Calculated properties

With HSE06, we obtain for Nb2I7Cl (space group Cc) a theoretical band-gap energy of 1.3 eV.
With r²SCAN+U+rVV10, we obtain for RhO2H (space group R3m) (no spin) a theoretical band-gap energy of 1.5 eV.
With r2SCAN, we obtain for PtSe2 (space group P-3m1) a theoretical band-gap energy of 0.6 eV. Experiment gives PtSe2 (1T, P-3m1) a band gap of 0.62 eV (film, bilayer, scanning tunneling spectroscopy).
With HSE06, we obtain for BiB2AsO6 (space group P1) a theoretical band-gap energy of 4.5 eV.
Calculations on Be2HCl3 (space group P-31m) with HSE06 yield a theoretical band-gap energy of 7.2 eV.
Calculations on MnBaO2 (space group I-42d) with HSE06 yield a theoretical band-gap energy of 3.0 eV.
With HSE06, we obtain for YOCl (space group Pmmn) a theoretical band-gap energy of 6.5 eV.
With DD-RSH-CAM, we obtain for K3P7 (space group R3m) a theoretical band-gap energy of 3.7 eV.
With r²SCAN0, we obtain for ScBaTlF6 (space group F-43m) a theoretical band-gap energy of 8.1 eV.
Calculations on Li3Zn2B3O8 (space group Cm) with HSE06 yield a theoretical band-gap energy of 5.3 eV.
With HSE06, we obtain for Y3SiTe6 (space group P2/m) a theoretical band-gap energy of 1.2 eV.
With HSE06, we obtain for HgI2 (space group C2/m) a theoretical band-gap energy of 2.6 eV. As measured, HgI2 (red tetragonal, P42/nmc) has a band gap of 2.1 eV (300 K).
Calculations on Ni2TiMgSi2 (space group P21/m) with r2SCAN yield a theoretical band-gap energy of 0.0 eV.
Calculations on IrInF6 (space group Fm-3m) with HSE06 yield a theoretical band-gap energy of 2.8 eV.
With HSE06, we obtain for SrSnP2O8 (space group C2/c) a theoretical band-gap energy of 5.9 eV. Measurements on SrSnP2O8 (phase not stated) find an optical gap of 3.76 eV (UV absorption edge, UV-Vis absorption).
With r2SCAN, we obtain for RuMn2Mg (space group F-43m) a theoretical band-gap energy of 0.0 eV.
With HSE06, we obtain for HfOS (space group P213) a theoretical band-gap energy of 4.0 eV.
With r²SCAN+rVV10, we obtain for ferroelectric RDP (RbH2PO4) a theoretical band-gap energy of 6.0 eV.
With HSE06, we obtain for famatinite (Cu3SbS4) a theoretical band-gap energy of 0.4 eV. In the lab, it shows a band gap of 0.74 eV (famatinite, 298 K).
With r²SCAN+rVV10, we obtain for stannite ZnCu2SiTe4 (space group I-42m) a theoretical band-gap energy of 0.5 eV. Experiment gives it a band gap of 1.47 eV (stannite, 300 K, direct).
Calculations on TaZrS3 (space group P6322) with HSE06 yield a theoretical band-gap energy of 0.1 eV.
With HSE06, we obtain for ZrHfSr2O6 (space group P21/c) a theoretical band-gap energy of 5.5 eV.
Calculations on HfCdBr6 (space group R-3) with HSE06+D3 yield a theoretical band-gap energy of 3.3 eV.
With HSE06, we obtain for alpha-GaGeTe a theoretical band-gap energy of 0.9 eV.
Calculations on Sn2V3Se2 (space group C2) with r2SCAN yield a theoretical band-gap energy of 0.2 eV.
With an optimally tuned hybrid with spin-orbit coupling, we obtain for SnI2F2 (space group I4/mmm) a theoretical band-gap energy of 2.3 eV.
With HSE06, we obtain for SbBO3 (space group R3c) a theoretical band-gap energy of 4.2 eV.
With HSE06, we obtain for PdCl3 (space group P3112) a theoretical band-gap energy of 1.4 eV.
With r2SCAN, we obtain for VAg3O4 (space group P1) a theoretical band-gap energy of 1.8 eV.
With r²SCAN+U, we obtain for CeU2O6 (space group P3m1) a theoretical band-gap energy of 0.2 eV.
Calculations on KOH·H2O (space group Pmm2) with r²SCAN+rVV10 yield a theoretical band-gap energy of 4.4 eV.
Calculations on Ca2Cs2BrCl5 (space group I422) with G0W0 with spin-orbit coupling yield a theoretical band-gap energy of 8.0 eV.